Calculated properties

DFT (r2SCAN) run on Ni2SiO4 (Fd-3m) finished: formation enthalpy = -1.96 eV atom⁻¹; vs experiment: formation enthalpy = -328 kcal/mol (spinel, 298 K)
DFT (r2SCAN) run on NbN (No. 109) finished: formation enthalpy = -1.30 eV atom⁻¹; vs experiment: NbN (hexagonal): formation enthalpy = -55.9 kcal/mol (298 K)
r²SCAN+rVV10 run on Ta4C2N (No. 194) finished: formation enthalpy = -0.85 eV atom⁻¹
DFT (r2SCAN) run on CsK2YNb2O8 (No. 147) finished: formation enthalpy = -2.85 eV atom⁻¹
r²SCAN+rVV10 run on In2BrCl (Amm2) finished: formation enthalpy = -0.86 eV atom⁻¹
DFT (r2SCAN) run on Zr8Te (P-6m2) finished: formation enthalpy = -0.11 eV atom⁻¹
DFT (r2SCAN) run on Ti3P (No. 82) finished: formation enthalpy = -0.91 eV atom⁻¹
r²SCAN+rVV10 run on TaTe (No. 187) finished: formation enthalpy = 0.16 eV atom⁻¹
DFT (r2SCAN) run on Ca2PbO4 (Pbam) finished: formation enthalpy = -2.36 eV atom⁻¹
DFT (r2SCAN) run on Mg2Zn2InNS4 (No. 29) finished: formation enthalpy = -1.03 eV atom⁻¹
DFT (r2SCAN) run on ScZrTiOs3 (No. 99) finished: formation enthalpy = -0.61 eV atom⁻¹
DFT (r2SCAN) run on Ti2GaN (No. 129) finished: formation enthalpy = -1.12 eV atom⁻¹
DFT (r2SCAN) run on NaYC3 (No. 59) finished: formation enthalpy = -0.10 eV atom⁻¹
DFT-PBEsol run on Sc6Hf2N (No. 225) finished: formation enthalpy = -0.33 eV atom⁻¹
DFT (r2SCAN) run on Mn4Co5Al (No. 123) finished: formation enthalpy = -0.19 eV atom⁻¹
r²SCAN+rVV10 run on TeO3 (No. 227) finished: formation enthalpy = -0.95 eV atom⁻¹; vs experiment: TeO3 (R-3c): formation enthalpy = -348 kJ/mol (298 K)
r²SCAN0 run on Be2HfF8 (No. 126) finished: formation enthalpy = -3.85 eV atom⁻¹
DFT (r2SCAN) run on HfTi2W (No. 216) finished: formation enthalpy = 0.10 eV atom⁻¹
r²SCAN+rVV10 run on La2O2Br (No. 139) finished: formation enthalpy = -3.19 eV atom⁻¹
r²SCAN+rVV10 run on Mg3Al2SnTe8 (P-4) finished: formation enthalpy = -0.64 eV atom⁻¹
DFT (r2SCAN) run on TiRe (No. 221) finished: formation enthalpy = -0.43 eV atom⁻¹
DFT (r2SCAN) run on Hf2SiB (No. 109) finished: formation enthalpy = -0.76 eV atom⁻¹
DFT (r2SCAN) run on Ti6Sn2O (No. 164) finished: formation enthalpy = -0.94 eV atom⁻¹
r²SCAN+rVV10 run on Lu6CuSn2 (No. 189) finished: formation enthalpy = -0.48 eV atom⁻¹